Relaxed structures from a DFT study of a Si vacancy near the interface of nitrided SiO2 on Si0.75Ge0.25(110) strained to Si

They can include metastable forms and reference structures, such as a clean host or a free molecule. Learned potentials proposed many of the starting structures, and made any amorphous part.

A periodic cell (Ge24H4N8O68Si130), relaxed in r2SCAN:
234
Lattice="10.8886 0 0 0 11.5491 0 -0.7137 -0.4219 31.6983" pbc="T T T"
Si 1.351 7.776 0.507
Si 2.519 5.64 0.685
Si 7.761 1.761 0.871
Si 6.689 7.473 0.928
Si 2.824 9.536 0.87
Si 6.556 11.323 0.934
Si 7.958 5.493 0.952
Si 7.965 9.433 1.038
Si 1.246 11.341 0.998
Si 2.349 1.878 1.083
Si 1.073 3.846 1.111
Si 6.506 3.681 1.157
Ge 10.798 7.58 2.622
Si 9.315 1.753 2.727
Si 3.775 5.696 2.758
Si 3.787 1.713 2.946
Si 9.317 5.668 2.852
Ge 5.307 7.506 2.888
Si 3.957 9.47 2.896
Si 9.348 9.482 2.916
Si 5.231 11.398 2.887
Si 10.72 11.388 2.904
Ge 5.097 3.714 3.013
Si 10.597 3.728 2.962
Si 7.95 1.764 4.697
Si 2.494 5.633 4.744
Si 1.129 7.527 4.742
Si 1.141 3.714 4.821
Si 6.622 3.709 4.848
Si 7.985 5.639 4.811
Ge 2.518 9.453 4.812
Si 6.588 11.413 4.807
Ge 2.466 1.74 4.902
Si 6.602 7.51 4.884
Ge 7.973 9.458 4.87
Si 1.089 11.364 4.876
Ge 9.28 1.73 6.711
Si 3.882 5.601 6.689
Si 9.32 5.639 6.748
Si 10.683 7.542 6.722
Si 5.28 3.705 6.773
Ge 10.7 3.702 6.789
Si 5.232 7.525 6.791
Si 3.895 9.45 6.783
Si 9.311 9.435 6.845
Si 10.658 11.336 6.798
Si 5.278 11.351 6.78
Ge 3.906 1.754 6.853
Si 7.936 1.726 8.704
Si 6.588 3.645 8.705
Ge 2.526 5.593 8.679
Ge 7.946 5.604 8.707
Si 1.142 7.538 8.678
Si 2.544 9.416 8.714
Si 6.604 11.347 8.73
Si 2.523 1.747 8.799
Si 1.16 3.641 8.753
Si 6.554 7.54 8.754
Si 7.955 9.429 8.774
Ge 1.149 11.352 8.75
Si 9.309 1.706 10.632
Si 3.827 1.714 10.745
Si -0.198 3.607 10.658
Ge 5.224 3.65 10.66
Si 3.875 5.61 10.654
Ge 9.361 5.59 10.69
Si -0.171 7.55 10.658
Si 5.225 7.513 10.704
Si 3.834 9.395 10.686
Si 9.312 9.419 10.707
Si -0.229 11.338 10.709
Ge 5.236 11.33 10.719
Si 7.97 1.697 12.565
Si 1.116 3.609 12.593
Si 6.626 3.592 12.576
Ge 2.466 5.577 12.585
Si 1.108 7.535 12.643
Si 2.501 9.426 12.63
Si 1.115 11.32 12.65
Si 2.484 1.687 12.687
Ge 7.945 5.581 12.681
Si 6.535 7.497 12.665
Ge 7.988 9.374 12.72
Si 6.618 11.346 12.699
Si 5.247 3.573 14.435
Si -0.234 3.687 14.5
Si 3.893 9.461 14.537
Si 3.856 1.677 14.62
Ge 9.273 1.74 14.564
Ge 3.903 5.518 14.55
Si 9.315 5.599 14.648
Si 5.211 7.522 14.607
Ge -0.263 11.264 14.635
Si 5.274 11.341 14.646
Si -0.11 7.438 14.675
Si 9.291 9.297 14.761
Si 6.445 3.65 16.407
Si 1.162 3.651 16.351
Si 2.351 1.659 16.472
Ge 7.849 1.743 16.549
Ge 1.533 7.339 16.534
Si 2.616 9.47 16.487
Ge 7.836 5.592 16.586
Si 6.395 7.482 16.649
Si 1.08 11.261 16.601
Si 2.887 5.235 16.688
Si 7.93 9.35 16.743
Si 6.568 11.283 16.663
Si 4.791 3.863 18.048
Si -0.22 3.764 18.21
Si 9.443 5.734 18.335
Si 0.055 7.518 18.341
Si 3.642 1.783 18.393
Si 9.294 1.862 18.415
Si 5.103 -0.013 18.524
Si 3.772 9.525 18.531
Si -0.258 -0.047 18.573
Si 9.491 9.382 18.603
Si 4.994 7.556 18.659
O 5.793 4.315 19.32
O 0.902 3.973 19.405
O 3.857 6.512 19.35
H 8.477 1.929 19.66
O 2.582 9.255 19.661
O 6.168 7.622 19.79
O 0.621 0.393 19.906
O 5.673 0.53 20.03
O 9.14 5.989 19.969
N 0.729 7.192 19.969
O 8.734 9.032 20.026
N 3.151 1.387 20.069
Si 1.83 8.282 20.742
Si 1.666 1.154 20.875
Si 3.627 6.037 20.936
Si 4.619 1.364 20.994
Si 1.175 4.081 20.991
Si 5.868 4.161 20.958
Si 10.385 6.439 20.958
O 2.665 4.749 21.072
O 4.883 2.935 21.284
Si 6.083 7.247 21.372
O 1.128 2.556 21.525
N 5.26 5.705 21.53
O 7.285 3.61 21.589
Si 8.674 8.533 21.565
O 1.067 9.36 21.685
N -0.047 5.008 21.792
N 2.923 7.381 21.773
O 7.573 7.391 21.886
O 9.971 7.646 21.966
O 1.952 0.246 22.168
O 5.28 8.42 22.158
O 8.241 1.004 22.382
O 8.403 9.862 22.41
O 4.675 0.712 22.467
Si 7.778 2.542 22.76
Si 1.743 10.335 22.778
Si 3.879 8.261 22.953
O 3.162 9.682 23.215
O 9.149 3.222 23.32
Si 10.069 4.578 23.292
Si 8.106 11.175 23.28
Si 5.542 0.867 23.83
O 6.477 2.244 23.753
O 9.048 5.732 23.801
O 6.603 11.185 23.899
O 0.785 10.46 24.035
O 0.466 4.466 24.284
O 4.229 7.638 24.415
O 9.141 11.088 24.509
O 6.74 6.838 24.672
O 4.478 0.759 25.066
Si 8.162 6.162 25.098
Si -0.321 10.702 25.149
Si 5.328 7.022 25.447
Si 0.898 5.22 25.644
O 0.74 6.856 25.58
H 7.883 4.985 25.93
O 4.785 5.581 25.884
O 8.999 7.285 25.904
O 0.093 0.448 26.024
O -0.329 9.347 26.049
O 2.371 4.692 26.069
Si -0.417 7.753 26.35
Si 4.175 -0.004 26.474
O 4.988 10.17 26.472
O -0.255 4.792 26.702
Si 3.819 4.74 26.834
O 5.571 7.789 26.867
O 2.646 11.134 26.908
O 4.646 3.353 27.048
Si -0.409 0.841 27.506
O 8.993 0.195 27.631
Si 5.635 9.223 27.602
O 4.768 0.872 27.686
O -0.433 2.421 27.745
O 7.16 9.719 27.829
O -0.261 7.495 27.942
Si -0.179 3.974 28.078
Si 4.853 2.347 28.307
O 3.591 5.369 28.315
Si 1.935 10.78 28.343
O 0.652 0.186 28.549
O 1.51 9.232 28.578
Si 8.208 10.69 28.571
O 1.283 4.211 28.698
O 4.825 9.245 29.039
O 9.624 4.572 29.115
O 6.202 2.331 29.204
Si 0.715 7.922 29.154
O 9.337 9.752 29.244
O 3.634 2.721 29.283
Si 2.336 5.258 29.345
O 1.783 6.759 29.456
O 3.005 11.078 29.538
O 7.419 0.013 29.679
O 8.605 2.399 29.985
Si 7.256 1.546 30.188
Si 4.024 10.015 30.244
Si 9.143 3.839 30.472
H 2.701 0.986 30.726
N -0.086 8.054 30.692
Si 3.425 3.11 30.84
Si 9.676 9.353 30.768
N 2.653 4.665 30.926
O 8.092 4.792 31.245
O 3.131 9.074 31.232
O 5.001 10.873 31.198
N 2.609 1.742 31.399
O -0.498 3.483 31.41
H 5.072 7.091 31.44
O 4.87 3.34 31.506
O 8.296 8.92 31.465
O -0.575 10.671 31.481

A periodic cell (Ge24H4N8O68Si130, charge -4), relaxed in r2SCAN:
234
Lattice="10.8886 0 0 0 11.5491 0 -0.7137 -0.4219 31.6983" pbc="T T T"
Si 1.288 7.768 0.509
Si 2.527 5.663 0.704
Si 7.751 1.761 0.871
Si 6.733 7.477 0.921
Si 2.804 9.508 0.871
Si 6.551 11.312 0.942
Si 8.002 5.496 0.96
Si 7.999 9.447 1.017
Si 1.262 11.347 0.998
Si 2.378 1.884 1.103
Si 1.092 3.851 1.117
Si 6.527 3.704 1.157
Ge -0.039 7.584 2.642
Si 9.315 1.765 2.733
Si 3.8 5.721 2.746
Si 9.351 5.692 2.857
Ge 5.334 7.531 2.87
Si 3.962 9.481 2.874
Si 9.387 9.485 2.885
Si 5.243 11.406 2.898
Si 10.731 11.406 2.883
Si 3.825 1.732 2.95
Ge 5.128 3.746 3.02
Si 10.611 3.742 2.956
Si 7.977 1.786 4.716
Si 1.172 3.75 4.818
Si 2.534 5.672 4.76
Si 8.036 5.675 4.825
Si 1.138 7.536 4.814
Ge 2.543 9.461 4.819
Si 6.622 11.434 4.813
Ge 2.496 1.767 4.901
Si 6.663 3.746 4.866
Si 6.633 7.533 4.875
Ge 8.02 9.476 4.857
Si 1.118 11.388 4.853
Ge 9.327 1.77 6.729
Si 3.912 5.639 6.704
Ge -0.139 3.75 6.809
Si 5.318 3.751 6.79
Si 9.369 5.69 6.761
Si -0.136 7.582 6.784
Si 5.27 7.558 6.78
Si 3.921 9.478 6.793
Si 9.359 9.462 6.842
Si 5.318 11.377 6.797
Si 10.702 11.368 6.789
Ge 3.95 1.793 6.857
Si 7.988 1.78 8.734
Si 6.635 3.699 8.723
Ge 2.582 5.651 8.733
Ge 8.004 5.653 8.723
Si 1.18 7.592 8.749
Si 6.602 7.59 8.737
Si 2.587 9.464 8.737
Ge 1.193 11.406 8.746
Si 6.656 11.392 8.749
Si 2.578 1.801 8.812
Si 1.21 3.697 8.786
Si 8.014 9.474 8.771
Si -0.175 -0.141 10.707
Si 9.356 1.778 10.669
Si -0.129 3.671 10.714
Ge 5.278 3.725 10.683
Ge 9.414 5.646 10.719
Si 3.912 5.674 10.732
Si -0.102 7.597 10.738
Si 5.285 7.565 10.687
Si 3.889 9.446 10.701
Si 9.382 9.477 10.705
Ge 5.295 11.385 10.743
Si 3.893 1.779 10.752
Si 1.204 -0.145 12.618
Si 8.006 1.791 12.602
Si 6.639 3.678 12.635
Si 6.605 7.58 12.626
Si 2.561 9.488 12.649
Si 6.678 -0.128 12.732
Si 2.556 1.774 12.694
Si 1.193 3.702 12.665
Ge 2.598 5.649 12.746
Ge 8.002 5.646 12.703
Si 1.185 7.578 12.712
Ge 8.067 9.451 12.714
Si 5.216 3.727 14.475
Si 5.256 7.578 14.52
Ge -0.172 -0.177 14.579
Si 3.9 1.778 14.65
Ge 9.357 1.836 14.572
Si -0.086 3.753 14.636
Si 9.419 5.637 14.645
Si 3.943 9.532 14.564
Si 5.305 -0.121 14.665
Si 9.443 9.386 14.714
Si -0.007 7.479 14.755
Ge 3.834 5.651 14.918
Si 6.499 3.699 16.386
Si 1.41 3.956 16.444
Si 6.637 7.673 16.408
Si 2.365 1.839 16.487
Ge 7.883 5.652 16.516
Si 2.578 9.589 16.477
Si 1.12 -0.138 16.563
Ge 7.919 1.811 16.554
Ge 1.653 7.383 16.636
Si 8.075 9.502 16.636
Si 6.61 -0.19 16.676
Si 3.466 5.764 17.766
Si 4.95 3.834 18.122
Si 5.057 7.543 18.09
Si -0.105 3.788 18.186
Si 9.456 5.704 18.271
Si 0.022 7.52 18.323
Si 3.698 1.784 18.386
Si 9.366 1.912 18.427
Si 3.802 9.456 18.449
Si -0.259 -0.054 18.51
Si 5.092 -0.063 18.544
Si 9.486 9.393 18.555
O 6.023 4.157 19.397
O 0.906 3.996 19.506
O 3.171 5.87 19.485
O 5.814 7.351 19.56
H 8.537 1.966 19.672
O 2.724 9.007 19.664
O 0.659 0.236 19.864
O 9.064 5.929 19.9
O 8.617 9.069 19.946
N 0.615 7.142 19.988
O 5.629 0.457 20.087
N 3.117 1.415 20.082
Si 1.814 8.137 20.703
Si 1.625 1.077 20.831
Si 10.26 6.376 20.928
Si 4.571 1.316 21.007
Si 5.872 4.089 21.005
Si 1.02 3.945 21.103
Si 3.384 5.737 21.079
Si 5.848 7.136 21.143
O 4.891 2.865 21.337
Si 8.489 8.468 21.439
O 0.881 2.379 21.503
N 5.105 5.584 21.505
O 2.481 4.483 21.587
O 7.362 7.324 21.613
O 1.06 9.277 21.602
O 7.265 3.597 21.743
N -0.233 4.926 21.807
N 2.796 7.205 21.825
O 9.766 7.583 21.919
O 5.129 8.334 21.995
O 1.964 0.167 22.122
O 8.168 0.936 22.424
O 8.203 9.756 22.371
O 4.617 0.669 22.496
Si 1.71 10.253 22.699
Si 7.735 2.475 22.844
Si 3.797 8.149 22.889
O 3.095 9.575 23.194
Si 9.973 4.517 23.324
Si 8.006 11.071 23.258
O 9.101 3.13 23.454
Si 5.483 0.814 23.846
O 6.437 2.172 23.837
O 8.957 5.667 23.847
O 0.72 10.411 23.94
O 6.524 11.114 23.932
O 0.405 4.433 24.284
O 4.217 7.599 24.373
O 9.074 10.95 24.463
O 6.717 6.85 24.683
O 4.421 0.744 25.084
Si 8.114 6.157 25.135
Si -0.359 10.647 25.076
Si 5.292 7.013 25.43
Si 0.873 5.194 25.621
O 0.723 6.83 25.552
O 0.034 0.411 25.944
O 4.767 5.565 25.874
O 8.984 7.288 25.891
O 2.352 4.667 26.036
H 7.815 5.028 26.026
O -0.312 9.32 26.014
Si -0.423 7.735 26.326
Si 4.149 -0.01 26.491
O 4.973 10.171 26.485
O -0.264 4.787 26.704
Si 3.796 4.719 26.815
O 5.52 7.782 26.855
O 2.62 11.13 26.897
O 4.625 3.333 27.033
Si -0.442 0.808 27.435
O 8.951 0.186 27.573
Si 5.611 9.21 27.607
O 4.743 0.866 27.702
O -0.438 2.392 27.671
O 7.144 9.687 27.826
O -0.284 7.486 27.913
Si -0.181 3.936 28.06
Si 4.851 2.348 28.311
O 3.566 5.351 28.289
Si 1.91 10.758 28.327
O 0.614 0.155 28.483
O 1.511 9.203 28.512
Si 8.187 10.688 28.549
O 1.286 4.157 28.672
O 4.801 9.236 29.035
O 9.625 4.525 29.097
Si 0.699 7.914 29.126
O 6.217 2.343 29.174
O 9.349 9.787 29.204
O 3.646 2.736 29.291
Si 2.314 5.231 29.333
O 1.748 6.727 29.391
O 2.972 11.059 29.525
O 7.389 0.02 29.636
O 8.616 2.37 29.98
Si 7.246 1.545 30.196
Si 3.993 9.998 30.252
Si 9.165 3.808 30.479
N -0.085 8.079 30.642
H 2.723 1.001 30.733
Si 9.695 9.387 30.737
Si 3.435 3.132 30.855
N 2.643 4.676 30.913
O 8.114 4.772 31.228
O 3.087 9.039 31.193
O 4.975 10.853 31.198
N 2.625 1.758 31.401
O -0.452 3.461 31.382
H 5.14 7.09 31.412
O 8.286 8.991 31.397
O -0.527 10.698 31.431
O 4.886 3.381 31.498

A periodic cell (Ge24H4N8O68Si130, charge -3, net moment 1 μB), relaxed in r2SCAN:
234
Lattice="10.8886 0 0 0 11.5491 0 -0.7137 -0.4219 31.6983" pbc="T T T"
Si 1.275 7.757 0.48
Si 2.523 5.666 0.701
Si 7.751 1.761 0.872
Si 6.732 7.475 0.927
Si 2.788 9.494 0.867
Si 6.553 11.311 0.939
Si 8.001 5.493 0.97
Si 8.005 9.442 1.027
Si 1.26 11.346 0.991
Si 2.377 1.882 1.105
Si 1.097 3.85 1.123
Si 6.522 3.7 1.168
Ge -0.019 7.567 2.65
Si 9.325 1.758 2.73
Si 3.795 5.708 2.751
Si 9.356 5.686 2.867
Ge 5.332 7.518 2.877
Si 3.955 9.466 2.879
Si 9.395 9.467 2.902
Si 5.241 11.392 2.899
Si 10.738 11.395 2.892
Si 3.823 1.724 2.959
Ge 5.126 3.734 3.033
Si 10.616 3.734 2.967
Si 7.978 1.776 4.711
Si 1.175 3.737 4.827
Si 2.527 5.663 4.762
Si 8.031 5.661 4.824
Si 1.135 7.534 4.818
Ge 2.541 9.453 4.823
Si 6.621 11.42 4.813
Ge 2.498 1.758 4.912
Si 6.663 3.73 4.869
Si 6.635 7.527 4.876
Ge 8.022 9.468 4.863
Si 1.121 11.379 4.863
Ge 9.325 1.759 6.722
Si 3.915 5.629 6.709
Ge -0.142 3.736 6.808
Si 5.321 3.738 6.793
Si 9.368 5.678 6.764
Si -0.141 7.571 6.794
Si 5.271 7.552 6.785
Si 3.925 9.474 6.791
Si 9.359 9.456 6.849
Si 5.319 11.373 6.796
Si 10.702 11.363 6.795
Ge 3.949 1.784 6.863
Si 7.988 1.769 8.725
Si 6.638 3.688 8.723
Ge 2.578 5.638 8.727
Ge 8.003 5.643 8.722
Si 1.182 7.578 8.749
Si 6.604 7.578 8.739
Si 2.587 9.454 8.734
Ge 1.196 11.397 8.749
Si 6.656 11.384 8.747
Si 2.576 1.79 8.816
Si 1.209 3.684 8.782
Si 8.012 9.466 8.777
Si 9.355 1.769 10.661
Si -0.131 3.661 10.707
Ge 5.283 3.71 10.682
Ge 9.415 5.636 10.714
Si 3.918 5.657 10.717
Si -0.105 7.591 10.731
Si 5.284 7.556 10.684
Si 3.891 9.439 10.697
Si 9.383 9.471 10.708
Si -0.175 11.4 10.707
Ge 5.294 11.374 10.739
Si 3.893 1.77 10.756
Si 1.205 -0.152 12.618
Si 7.998 1.775 12.591
Si 6.636 3.665 12.635
Si 6.607 7.568 12.624
Si 2.561 9.482 12.646
Si 6.678 -0.145 12.725
Si 2.555 1.766 12.694
Si 1.187 3.688 12.656
Ge 2.594 5.633 12.723
Ge 7.999 5.632 12.698
Si 1.194 7.567 12.698
Ge 8.069 9.434 12.717
Si 5.209 3.722 14.471
Si 5.257 7.566 14.515
Ge -0.173 -0.189 14.576
Si 3.897 1.77 14.649
Ge 9.34 1.814 14.56
Si -0.109 3.723 14.616
Si 9.416 5.621 14.637
Si 3.951 9.523 14.557
Si 5.305 -0.126 14.658
Si 0.01 7.449 14.742
Si 9.457 9.368 14.712
Ge 3.82 5.645 14.892
Si 6.494 3.707 16.383
Si 1.382 3.935 16.409
Si 6.643 7.671 16.401
Si 2.353 1.826 16.479
Ge 7.89 5.651 16.516
Si 2.595 9.571 16.477
Si 1.121 -0.161 16.558
Ge 7.912 1.814 16.551
Ge 1.679 7.356 16.65
Si 8.081 9.5 16.629
Si 6.611 -0.191 16.668
Si 3.474 5.82 17.817
Si 4.931 3.851 18.11
Si 5.082 7.574 18.104
Si -0.103 3.788 18.183
Si 9.462 5.704 18.275
Si 0.033 7.517 18.33
Si 3.685 1.797 18.381
Si 9.365 1.913 18.424
Si -0.261 -0.055 18.506
Si 5.092 -0.043 18.539
Si 3.809 9.472 18.461
Si 9.491 9.391 18.553
O 5.991 4.187 19.385
O 0.918 4.007 19.493
O 3.18 5.894 19.511
O 5.833 7.363 19.57
H 8.526 1.955 19.661
O 2.727 9.011 19.664
O 0.665 0.238 19.851
O 9.068 5.938 19.898
O 8.622 9.058 19.938
N 0.622 7.15 19.991
O 5.632 0.478 20.076
N 3.116 1.421 20.072
Si 1.817 8.148 20.713
Si 1.623 1.083 20.823
Si 10.263 6.383 20.932
Si 4.569 1.328 21.002
Si 5.865 4.101 20.999
Si 1.022 3.953 21.095
Si 3.387 5.75 21.108
Si 5.855 7.147 21.156
O 4.882 2.88 21.324
Si 8.494 8.475 21.44
O 0.877 2.386 21.485
N 5.109 5.596 21.515
O 2.482 4.49 21.587
O 7.368 7.332 21.624
O 1.063 9.292 21.605
O 7.263 3.601 21.719
N -0.23 4.932 21.802
N 2.795 7.219 21.84
O 9.773 7.593 21.919
O 5.129 8.345 22
O 1.967 0.178 22.114
O 8.166 0.946 22.409
O 8.21 9.771 22.358
O 4.618 0.679 22.488
Si 1.713 10.269 22.702
Si 7.733 2.484 22.829
Si 3.8 8.165 22.901
O 3.1 9.593 23.197
Si 8.008 11.084 23.249
Si 9.972 4.524 23.321
O 9.098 3.139 23.439
Si 5.485 0.824 23.839
O 6.435 2.184 23.822
O 8.957 5.675 23.84
O 0.724 10.435 23.941
O 6.526 11.124 23.922
O 0.4 4.434 24.286
O 4.217 7.612 24.381
O 9.075 10.966 24.454
O 6.715 6.853 24.682
O 4.428 0.755 25.082
Si 8.114 6.161 25.13
Si -0.361 10.66 25.074
Si 5.293 7.018 25.433
O 0.721 6.834 25.543
Si 0.871 5.199 25.621
O 4.766 5.571 25.877
O 8.982 7.292 25.888
O 0.026 0.418 25.952
O 2.35 4.674 26.04
H 7.819 5.029 26.018
O -0.315 9.327 26.003
Si -0.424 7.742 26.314
Si 4.151 0.004 26.49
O 4.947 10.168 26.485
O -0.261 4.796 26.712
Si 3.794 4.724 26.816
O 5.523 7.785 26.86
O 2.617 11.169 26.903
O 4.621 3.337 27.036
Si -0.448 0.817 27.443
O 8.941 0.204 27.582
Si 5.6 9.216 27.605
O 4.762 0.869 27.703
O -0.439 2.4 27.684
O 7.128 9.708 27.822
O -0.276 7.498 27.903
Si -0.178 3.944 28.066
Si 4.852 2.352 28.311
O 3.57 5.353 28.294
Si 1.91 10.773 28.326
O 0.604 0.155 28.493
O 1.528 9.211 28.498
Si 8.173 10.702 28.547
O 1.289 4.161 28.681
O 4.795 9.239 29.04
O 9.635 4.534 29.113
Si 0.71 7.926 29.109
O 6.214 2.356 29.186
O 9.328 9.796 29.207
O 3.647 2.732 29.298
Si 2.317 5.238 29.334
O 1.751 6.734 29.395
O 2.967 11.066 29.534
O 7.379 0.026 29.647
O 8.616 2.376 29.985
Si 7.246 1.553 30.193
Si 3.988 10.002 30.252
Si 9.168 3.811 30.486
N -0.073 8.104 30.622
H 2.724 1.002 30.739
Si 9.695 9.395 30.73
Si 3.435 3.133 30.857
N 2.645 4.678 30.918
O 8.118 4.768 31.247
O 3.09 9.045 31.209
O 4.973 10.849 31.206
N 2.632 1.756 31.412
O -0.463 3.447 31.403
H 5.128 7.088 31.426
O 8.306 8.976 31.422
O -0.544 10.708 31.441
O 4.882 3.382 31.512

A periodic cell (Ge24H4N8O68Si130, charge -2), relaxed in r2SCAN:
234
Lattice="10.8886 0 0 0 11.5491 0 -0.7137 -0.4219 31.6983" pbc="T T T"
Si 1.341 7.773 0.526
Si 2.516 5.64 0.693
Si 7.756 1.768 0.875
Si 7.957 5.501 0.94
Si 6.683 7.481 0.921
Si 2.811 9.538 0.888
Si 6.542 11.335 0.939
Si 7.958 9.445 1.031
Si 1.236 11.346 1.006
Si 2.341 1.882 1.089
Si 1.065 3.85 1.113
Si 6.503 3.69 1.159
Ge 10.789 7.593 2.629
Si 9.307 1.771 2.731
Si 3.765 5.71 2.766
Si 9.307 5.681 2.844
Ge 5.298 7.522 2.881
Si 3.947 9.486 2.905
Si 9.335 9.498 2.911
Si 5.219 11.416 2.889
Si 10.71 11.404 2.905
Si 3.776 1.732 2.951
Ge 5.091 3.731 3.014
Si 10.592 3.745 2.967
Si 7.939 1.791 4.695
Si 1.121 7.55 4.747
Si 1.131 3.74 4.833
Si 2.489 5.657 4.761
Si 7.972 5.663 4.803
Ge 2.509 9.477 4.82
Si 6.576 11.44 4.807
Ge 2.459 1.766 4.909
Si 6.607 3.734 4.857
Si 6.588 7.533 4.878
Ge 7.959 9.482 4.865
Si 1.08 11.39 4.876
Ge 9.267 1.767 6.705
Si 3.864 5.634 6.722
Si 9.304 5.671 6.738
Si 10.668 7.573 6.717
Si 5.27 3.742 6.789
Ge 10.688 3.739 6.803
Si 5.223 7.555 6.789
Si 3.886 9.482 6.79
Si 9.297 9.469 6.836
Si 5.269 11.386 6.783
Si 10.644 11.372 6.793
Ge 3.895 1.79 6.863
Si 7.929 1.774 8.698
Si 6.575 3.693 8.726
Ge 2.511 5.637 8.729
Ge 7.946 5.643 8.703
Si 1.118 7.576 8.674
Si 6.547 7.575 8.745
Si 2.52 9.452 8.711
Ge 1.131 11.396 8.745
Si 6.596 11.391 8.732
Si 2.498 1.797 8.8
Si 1.138 3.688 8.777
Si 7.947 9.469 8.766
Si 9.299 1.765 10.621
Si 3.811 1.78 10.732
Si -0.188 3.659 10.712
Ge 5.199 3.717 10.682
Ge 9.358 5.633 10.689
Si 3.834 5.663 10.738
Si -0.173 7.597 10.664
Si 5.208 7.55 10.683
Si 3.817 9.43 10.675
Si 9.301 9.47 10.699
Si -0.236 11.39 10.71
Ge 5.183 11.381 10.687
Si 7.874 1.75 12.486
Si 6.547 3.662 12.636
Ge 7.913 5.617 12.649
Si 6.51 7.54 12.636
Si 1.113 7.579 12.643
Si 2.523 9.462 12.642
Si 1.162 11.377 12.618
Si 6.537 -0.14 12.663
Si 2.51 1.752 12.694
Si 1.159 3.676 12.654
Ge 7.914 9.463 12.666
Ge 2.529 5.645 12.775
Ge 9.217 1.755 14.414
Si -0.279 3.68 14.502
Si 5.174 3.749 14.537
Si 3.873 1.781 14.642
Si 9.342 5.644 14.556
Si 5.214 7.506 14.588
Si -0.217 7.576 14.592
Si 9.279 9.433 14.636
Si 3.931 9.489 14.561
Ge -0.222 11.351 14.566
Si 5.256 -0.134 14.661
Ge 3.702 5.632 15.008
Si 6.535 3.679 16.422
Ge 1.369 7.328 16.386
Si 2.532 9.41 16.432
Si 2.382 1.675 16.493
Ge 7.927 1.773 16.479
Ge 8.006 5.588 16.54
Si 6.647 7.567 16.471
Si 1.136 11.254 16.538
Si 0.658 3.221 16.577
Si 8.03 9.466 16.643
Si 6.6 -0.214 16.663
Si 9.821 2.149 17.865
Si 1.157 4.958 18
Si 3.532 5.547 18.114
Si 5.04 7.434 18.148
Si 5.079 3.754 18.246
Si 9.752 5.888 18.166
Si 0.047 7.83 18.315
Si 3.725 1.746 18.407
Si 3.804 9.374 18.416
Si 5.08 -0.122 18.519
Si -0.235 0.049 18.468
Si 9.435 9.566 18.597
H 9.442 2.955 19.063
O 6.165 4.091 19.491
O 1.17 4.17 19.505
O 5.793 7.297 19.621
O 2.835 9.002 19.725
O 0.672 0.278 19.832
O 9.262 5.84 19.772
O 3.337 5.877 19.761
N 0.721 7.212 19.924
O 8.55 9.181 19.955
O 5.63 0.39 20.06
N 3.157 1.391 20.095
Si 1.641 1.1 20.818
Si 1.911 8.136 20.754
Si 10.36 6.391 20.852
Si 4.616 1.273 21.017
Si 1.137 4.01 21.103
Si 5.956 4.044 21.096
Si 5.907 7.102 21.209
Si 3.489 5.713 21.341
O 0.906 2.436 21.403
O 4.95 2.821 21.356
Si 8.525 8.49 21.419
O 7.445 7.301 21.574
O 1.148 9.286 21.634
N 5.221 5.541 21.659
O 7.345 3.545 21.808
O 2.559 4.463 21.791
N -0.142 4.974 21.784
O 9.834 7.613 21.801
N 2.853 7.222 21.952
O 1.94 0.21 22.135
O 5.214 8.305 22.075
O 8.266 9.72 22.427
O 4.688 0.626 22.504
O 8.266 0.907 22.496
Si 1.769 10.285 22.726
Si 7.828 2.444 22.913
Si 3.868 8.202 22.967
O 3.186 9.651 23.207
Si 10.04 4.555 23.298
Si 8.07 11.035 23.314
O 9.194 3.148 23.475
O 9.011 5.705 23.809
Si 5.54 0.779 23.866
O 6.507 2.131 23.881
O 0.791 10.402 23.986
O 6.579 11.079 23.966
O 0.464 4.484 24.271
O 4.269 7.669 24.461
O 9.126 10.897 24.526
O 6.763 6.859 24.713
O 4.453 0.703 25.089
Si 8.176 6.166 25.117
Si -0.294 10.632 25.119
Si 5.346 7.021 25.476
Si 0.917 5.199 25.632
O 0.791 6.837 25.613
O 4.799 5.573 25.897
O 9.046 7.291 25.888
O 0.07 0.416 25.976
H 7.898 5.017 25.989
O 2.385 4.652 26.062
O -0.231 9.321 26.084
Si -0.373 7.732 26.361
Si 4.158 -0.046 26.492
O 4.985 10.137 26.515
O -0.235 4.773 26.697
Si 3.827 4.722 26.83
O 5.579 7.755 26.921
O 2.63 11.083 26.912
O 4.654 3.337 27.055
Si -0.418 0.812 27.46
O 8.981 0.177 27.612
Si 5.636 9.195 27.641
O 4.731 0.848 27.704
O -0.431 2.392 27.714
O 7.16 9.693 27.861
O -0.267 7.463 27.959
Si -0.175 3.944 28.062
Si 4.845 2.325 28.31
O 3.579 5.35 28.312
Si 1.916 10.746 28.345
O 0.632 0.155 28.515
O 1.505 9.201 28.602
Si 8.214 10.677 28.574
O 1.279 4.174 28.705
O 9.622 4.545 29.095
O 4.823 9.229 29.075
O 6.199 2.304 29.199
Si 0.703 7.894 29.172
O 9.354 9.748 29.239
O 3.632 2.714 29.289
Si 2.328 5.231 29.347
O 1.769 6.729 29.467
O 2.981 11.061 29.541
O 7.434 0.002 29.686
O 8.601 2.39 29.984
Si 7.254 1.534 30.196
Si 4.009 10.014 30.261
Si 9.139 3.833 30.464
H 2.692 0.979 30.731
N -0.098 8.04 30.704
Si 3.422 3.102 30.846
Si 9.676 9.35 30.77
N 2.65 4.655 30.931
O 8.085 4.793 31.224
O 4.983 10.892 31.2
O 3.123 9.073 31.25
N 2.602 1.737 31.402
O -0.504 3.487 31.407
H 5.077 7.099 31.424
O 8.281 8.937 31.449
O 4.872 3.333 31.5
O -0.572 10.669 31.475
